Simulation summary

| formula | symmetry | system | theory | remark | result |
|---|---|---|---|---|---|
| h-BN | - | beryllium dopant on a boron site | r2SCAN+rVV10 | - | nearest-neighbour Be–N distance, charge state 0 1.52 Å; displacement of Be from the lattice site in charge state 0 0.03 Å |
| N1 Ta2 | No. 162 | interstitial chlorine atom, lowest-energy site, Cl referenced to gas-phase Cl2 | PBEsol on rescaled r2SCAN geometries | not checked against measurements; the lowest interstitial has a host atom off its site, which may take a high barrier to reach | solution energy without ZPE correction 4.92 eV; dissolution energy with r2SCAN zero-point correction 4.96 eV |
| amorphous Si3N4 with 4.3 NH2 and 4.3 NH per nm² | - | reaction PH2(tBu) → C4H10P* + H* (by P-H scission, with the H going to the surface's N, opening one of the surface's Si-N bonds; PH2(tBu) = (tert-butyl)phosphine), 1.16 nm² cell, gas at 10 Pa | transition-state theory on rev-vdW-DF2//r2SCAN+rVV10 | this method missed its lab check on sticking probabilities; its edge-sharing tetrahedra may be unusually reactive; one patch of a glass that a learned potential made; the product can fall back, so it assumes a further step that takes 1 s; the slab has a lower form | log10(net TOF / s⁻¹) at 150 °C, without competing reactions -19.3; log10(net TOF / s⁻¹) at 250 °C, without competing reactions -18.2; log10(net TOF / s⁻¹) at 350 °C, without competing reactions -17.5; log10(net TOF / s⁻¹) at 450 °C, without competing reactions -16.9 |
| amorphous InGaZnO4 quenched at 3 K/ps | - | O atom (neighbours Ga at 1.87 Å (which has 5 O), Zn at 1.91 Å (4 O), In at 2.05 Å (5 O); 2.52 Å from the defect) at interstitial H (charge 0; as H on metal; nearest metals Zn at 1.8 Å, Ga at 2.7 Å, Zn at 2.8 Å, Ga at 3.1 Å and Ga at 3.2 Å) | r²SCAN | a learned potential made the glass; this form is never the stable one in HSE06 | Fermi contact coupling A_iso of ¹⁷O -27.0 MHz; principal ¹⁷O HFCC (smallest in magnitude) -16.0 MHz; principal ¹⁷O hyperfine coupling constant of intermediate magnitude -16.6 MHz; ¹⁷O hyperfine coupling Azz (largest-magnitude principal value) -48.3 MHz |
| hexagonal GaN (P63mc) in which Si substitutes for 2.08% of the N (dopant concentration 9.2×10²⁰ cm⁻³) | - | periodically repeated neutral dopants, lattice constants fixed at the undoped r2SCAN values, no SOC | LAK on r2SCAN geometries | not checked against measurements; the valence band edge is ill-defined | energy shift on doping of the lowest component of the split valence band maximum in the majority-spin channel -0.148 eV; weight of the valence band maximum (VBM) state in its lowest split level, majority spin 68 %; shift due to doping of the second-lowest majority-spin level arising from the splitting of the valence band maximum (VBM) 0.639 eV; spectral weight of the second-lowest majority-spin level derived from the valence-band edge 26 % |
| Si–O bond cleavage in SiF3-OPO(OH)2 (a cluster model of phosphosilicate glass) by OH⁻ in aqueous solution | - | 1 M etchant, 3 more waters treated explicitly, associative channel, distinct from the lowest-lying path found | ωB97M-V/C-PCM//B3LYP-D4 | this method missed its lab check | ΔG‡(25 °C, largest rise from reactants or any earlier minimum) 28.1 kJ/mol |
| initially bare AlN(10-10) with 4.3 N per nm² removed and 3 Cl put in place of each | - | reaction N(surface) + 3/2 Cl2(g) → 3 Cl(surface) + 1/2 N2(g), 0.93 nm² surface cell | rev-vdW-DF2//r2SCAN+rVV10 | not checked against measurements; a rebuilt layer, which a real surface needn't reach | average reaction energy from zero to this coverage -5.16 eV |
| 2H-WSe2 | - | interstitial zinc atom, each chemical potential set to the energy per atom of the pure element | HSE06 | a lower state may be missing; not checked against measurements | formation energy with the Fermi level at midgap 2.21 eV; most stable charge state with the Fermi level at midgap 1 e; formation energy E_f of the defect with charge +2 for a Fermi level at the top of the valence band 0.95 eV; formation energy E_f of the defect with charge +1 for a Fermi level at the top of the valence band 1.45 eV; formation energy E_f of the defect with charge 0 for a Fermi level at the top of the valence band 2.31 eV |
| Hf(OMe)4 adsorbed on hydroxylated monoclinic ZrO2(-111), with 4.5 bridging OH per nm² | - | non-dissociative adsorption, θ = 0.75 nm⁻² | HSE06-D3//r2SCAN+rVV10 | not checked against measurements; counts from the monomer, though the vapour can be largely dimers; a bond of the surface opens | adsorption energy, negative when adsorption is favourable -4.27 eV |
| gas-phase ion-pair dissociation e⁻ + GeH(NH2)2 → Ge(NH2)2⁺ + H⁻ + e⁻ | - | - | PBE0-D3(BJ)//ωB97X-D3(BJ) | not checked against measurements | thermochemical threshold Eth(0 K) 9.16 eV |
| N site occupied by O in a stack of amorphous HfO2 between two TiN(111) contacts with an extra 5.2 O per nm² | - | electrode side of interface 1, 1.1 Å from the interface, 6 Ti neighbours, 8.6×10¹³ /cm² | LAK | one site in one model; only its sign was checked against measurements | shift in electron barrier height (positive if the EWF increases) 0.01 eV |
| amorphous HfO2 surface with an OH density of 6.7 nm⁻² | - | reaction [C5H9O2]* + HfCp(NMe2)3 → NMe2* + [C5H9O2]Hf(C5H5)(NMe2)2* (HfCp(NMe2)3 = (cyclopentadienyl)tris(dimethylamido)hafnium) at a full inhibitor layer of pivalic acid (bound by tBuCOOH + OH* → C5H9O2* + H2O; 3.3 per nm²), less one molecule per cell,, surface cell area 1.19 nm², p = 10 Pa | transition-state theory on ωB97M-V//r2SCAN+rVV10 | not checked against measurements; a product has no bond to the surface, and might desorb; an unconfirmed saddle; one patch of a glass that a learned potential made; with estimated vibrations | log10(net TOF / s⁻¹) at 150 °C, without competing reactions -14.3; log10(net TOF / s⁻¹) at 250 °C, without competing reactions -12.7; log10(net TOF / s⁻¹) at 350 °C, without competing reactions -11.8 |
| gas-phase dissociative ionization e⁻ + SH(NMe2) → S(NMe2) + H⁺ + 2 e⁻ | - | - | ωB97M-V//ωB97X-D3(BJ) | not checked against measurements | thermochemical threshold Eth(0 K) 16.37 eV |
| isolated neutral Zn–Ta diatomic system | - | zero of energy at infinitely separated atoms, lowest electronic state obtained | scalar-relativistic MP2 | not checked against measurements | interatomic potential energy U(r) at r = 0.8 Å 427.4 eV; interatomic potential energy U(r) at r = 0.9 Å 254.2 eV |
| 4H-SiC | - | fluorine dopant on a carbon site neighboring a silicon vacancy defect, C on h and Si on k, m = 0 μB at charge -1, m = 1 μB at charge -2, q = -2 in a metastable configuration | HISS | from an extrapolated curve; such barriers missed their lab check, and real ones can be far lower | classical barrier to electron trapping by the defect in charge state -1, from configuration-coordinate curves 0.00 eV; classical hole trapping barrier from configuration-coordinate potential energy curves, defect charge -2 before capture 2.07 eV |
| gas-phase dissociative ionization e⁻ + Ru(OMe) → Ru + OCH3⁺ (rearranged) + 2 e⁻ | - | - | PBE0-D3(BJ)//ωB97X-D3(BJ) | not checked against measurements; an atom's spin-orbit lowering may be too small | thermochemical threshold Eth(0 K) 10.00 eV |
| gaseous IrOCl3 | - | name: trichlorooxoiridium | ωB97X-D3(BJ) | - | vibrational zero-point energy 0.191 eV; lowest harmonic frequency 78 1/cm; highest harmonic frequency ω_max 1045 1/cm |
| an isolated pair of neutral C and Cu atoms | - | lowest electronic state found, classical scattering by the repulsive part of the potential, Cu striking C at rest, by laboratory energy | scalar-relativistic r2SCAN | not checked against measurements | nuclear stopping cross section per target atom at a projectile energy of 629 eV 314 eV Å²; nuclear stopping cross section per target atom at a projectile energy of 1887 eV 543 eV Å²; nuclear stopping cross section per target atom at a projectile energy of 6291 eV 873 eV Å²; nuclear stopping cross section per target atom at a projectile energy of 18872 eV 1080 eV Å² |
| gas-phase reaction SnH3(iBu) → SnH4 + Me2C=CH2 | - | - | CCSD(T)//PBE0-D3(BJ) | not checked against measurements | enthalpy of activation at 298 K (one step) 316.7 kJ/mol |
| amorphous In-Ga-Zn oxide (In:Ga:Zn = 5:1:6) | - | O atom (bonded to 4 In at 2.07 to 2.28 Å), defect-free, quenched sample 2 | HSE06 on r2SCAN geometries | such values missed their lab check; a learned potential made the glass; the sign means little, as η is near 1 | ¹⁷O NMR quadrupolar coupling parameter C_Q 2.09 MHz |
| SiHCl3* → SiHCl2* + Cl* on Ir(111) | - | - | harmonic transition-state theory on optB88-vdW//rev-vdW-DF2 | the same calculation in rev-vdW-DF2 missed its lab check on barriers; it probably has a faster way to split; the saddle is mainly another motion than the bond's breaking | lg(k_fwd/s⁻¹) at 200 °C 5.6; lg(k_fwd/s⁻¹) at 300 °C 6.7; lg(k_fwd/s⁻¹) at 400 °C 7.4; log10 kb (s⁻¹ per site, unit coverages) at 300 °C -3.1; log10 of the reaction probability per incident gas molecule at 300 °C -4.6 |
| O1 Zn1 | - | copper dopant on a zinc site, lowest-energy structure taken separately for each charge | r²SCAN | not checked against measurements | Ω_rel for q = +1 with EF at the valence-band maximum 0.2 Å3; relaxation volume for q = +1, EF at the CBM 1.9 Å3; strain derivative of the defect formation energy, dE_f/dε, for biaxial tension in the (001) plane, q = +1, EF at the VBM 24 meV/%; lowest slope of formation energy vs. tensile strain among defect orientations, uniaxial stress along [100], charge +1, Fermi level at the valence band maximum 6 meV/%; max. dE_f/dε over orientations (uniaxial stress ∥ [100], tensile ε > 0, q = +1, EF = E_VBM) 6 meV/% |
| [Co(NH3)6]3+ in water | - | singlet octahedral complex | B3LYP-D4/C-PCM with no outer waters | - | N-H bond distance (most positive H) 1.025 Å; zero-point energy 630.7 kJ/mol; co-ordination number of the cobalt centre 6 |
| gas-phase ion-pair formation e⁻ + GeCl2(NEt2) → GeCl(NEt2)⁺ + Cl⁻ + e⁻ | - | - | PBE0-D3(BJ)//ωB97X-D3(BJ) | not checked against measurements | thermochemical threshold Eth(0 K) 6.58 eV |